compound, system, functional, ²⁷Al C_Q [MHz], N↑ − N↓ in the atom's Voronoi cell [electrons]
wurtzite aluminum nitride, "substitutional Hf on the Al site neighboring substitutional Hf on the Al site (Hf_Al–Hf_Al), charge +1, spin 1/2, about Cs symmetry, nucleus: Al with 4 N at 1.88 to 1.89 Å, 3.19 Å from the atom with the most spin, mean of 2 alike", DD-PBE0 on HSE06 geometries, 2.57, 0.004